Calculations on cubic La₂Rh₂O₇ in Fd3̄m, cubic with DFT (r2SCAN) yield an electrons per atom (filled shells, La 5d) of 1.1, a band centre from the Fermi level (filled shells, La 5d) of -3.87 eV, an electrons per atom (filled shells, La 4f) of 0.2, a band centre from the Fermi level (filled shells, La 4f) of -2.81 eV, an electrons per atom (filled shells, Rh 4d) of 7.0 and a band centre from the Fermi level (filled shells, Rh 4d) of -3.06 eV.

With DFT (r2SCAN), we obtain for tetragonal PdPt₃Zn₄ in I4/mmm, tetragonal a unscreened plasma energy of free electrons of 7.18 eV, a least unscreened plasma energy over polarisations of 6.24 eV, a lowest plasmon of 16.14 eV, a plasmonic quality −ε1/ε2 at 633 nm of 0.41, a sunlight absorbed by an opaque piece of 34 % and a daylight through a 10 nm film of 32 %.

Calculations on MgCdSe2 in Cm with r2SCAN+rVV10 yield a mean Bader basin volume (Mg) of 6.9 Å³, a mean Bader basin volume (Cd) of 21.8 Å³ and a mean Bader basin volume (Se) of 40.1 Å³.

With DFT (r2SCAN), we obtain for monoclinic TlSnF₇ in P2₁/c, monoclinic a volume of 14.0 Å³/atom.

Calculations on orthorhombic K₂C₂O₄ (dipotassium oxalate) in Pbam, orthorhombic with DFT (r2SCAN) yield a field gradient Vzz (K) of 0.93 ×10²¹ V/m², a field gradient's asymmetry (K) of 0.24, a quadrupole coupling size (K) of 1.35 MHz, a highest NQR line (K) of 0.683 MHz, a field gradient Vzz (C) of 3.88 ×10²¹ V/m² and a field gradient's asymmetry (C) of 0.19.

With DFT (r2SCAN), we obtain for orthorhombic Sc₃NbN₄ in Cmmm, orthorhombic a unscreened plasma energy of free electrons of 5.28 eV, a least unscreened plasma energy over polarisations of 4.74 eV, a lowest plasmon of 2.18 eV, a width of clear window above plasmon of 0.16 eV, a plasmonic quality −ε1/ε2 at 633 nm of 0.82 and a sunlight absorbed by an opaque piece of 46 %.

With r2SCAN+U+rVV10, we obtain for NaTlFe2I8 in C2/m a field gradient Vzz (Na) of -0.145 ×10²¹ V/m², a field gradient's asymmetry (Na) of 0.83, a quadrupole coupling size (Na) of 0.365 MHz, a highest NQR line (Na) of 0.202 MHz, a field gradient Vzz (Tl) of -6.98 ×10²¹ V/m² and a field gradient's asymmetry (Tl) of 0.74.

Calculations on orthorhombic HfPtAl₂ in Cmcm, orthorhombic with DFT (r2SCAN) yield an elastic constant (C44) of 56.1 GPa, an elastic constant (C55) of 114 GPa and an elastic constant (C66) of 71.6 GPa.

With DFT (r2SCAN), we obtain for orthorhombic TaW₂ in Fmmm, orthorhombic a nearest neighbours (W–W) of 2.71 Å and a nearest neighbours (Ta–Ta) of 2.79 Å.

Calculations on NaSrI3 in P-6 with r2SCAN+SOC yield a valence spin splitting of 0.00 meV and a conduction spin splitting of 4 meV.

Calculations on trigonal Rb₃TlCu₂F₉ in P3̄m1, trigonal with hybrid DFT (HSE06) yield a computed band gap of 0.00 eV.

With r2SCAN+rVV10, we obtain for C6H9N3O5S in Cc a distance to the next valence band of 0.00 eV.

Calculations on orthorhombic LiScUSe₄ in Imma, orthorhombic with r2SCAN+rVV10 yield a mean electron mass of 5.10 m_e.

With DFT (r2SCAN), we obtain for V3Mn2Ru in P4/mmm an interband ε2 (0.5 eV) of 60, an interband ε2 (0.75 eV) of 54, an interband ε2 (1 eV) of 39, an interband ε2 (1.25 eV) of 35, an interband ε2 (1.5 eV) of 27 and an interband ε2 (2 eV) of 25.

With DFT (r2SCAN), we obtain for orthorhombic Y₄Cu₃Ga in Pmm2, orthorhombic a magnetisation of 0.005 T and a spin polarisation at Fermi level of -4 %.

Calculations on TbNiZn in P-62m with DFT (r2SCAN) yield an energy of formation of -0.45 eV/atom.

Calculations on Tl4CeTe4 in C2/m with r2SCAN+rVV10 yield a volume of 35.5 Å³/atom.

With DFT (r2SCAN), we obtain for monoclinic BaCa₂Ag₂ in P2₁/m, monoclinic a mean Bader basin volume (Ba) of 35.1 Å³, a mean Bader basin volume (Ca) of 18.8 Å³ and a mean Bader basin volume (Ag) of 48.5 Å³.

Calculations on triclinic Mg₂SnBi in P1, triclinic with r2SCAN+rVV10 yield a mean Bader charge (Mg) of 1.51 e, a mean Bader charge (Sn) of -1.11 e and a mean Bader charge (Bi) of -1.90 e.

With DFT (r2SCAN), we obtain for monoclinic IrSiSe in P2₁/c, monoclinic an electron density of states mass of 1.3 m_e, an effective density of conduction states at 300 K of 3.8e+19 per cm³, a distance to the next conduction band of 0.16 eV, a hole mass of 0.41 m_e, a hole density of states mass of 1.2 m_e and an effective density of valence states at 300 K of 3.4e+19 per cm³.

With DFT (r2SCAN), we obtain for Zr2Ni3Ga in P63/mmc a resistivity times mean free path along worst axis of 15.9 ×10⁻¹⁶ Ω m².

With r2SCAN+rVV10, we obtain for orthorhombic V₂O₅ (vanadia) in Cmcm, orthorhombic a mean Bader charge (V) of 2.29 e and a mean Bader charge (O) of -0.92 e.

Calculations on rhombohedral As₈Se₃ in R3̄m, rhombohedral with r2SCAN+rVV10 yield a mean Bader charge (As) of 0.16 e and a mean Bader charge (Se) of -0.41 e.

With r2SCAN+U, we obtain for vistepite (Mn₄SnH₂Si₄B₂O₁₈) a net moment of 0.00 μB/atom.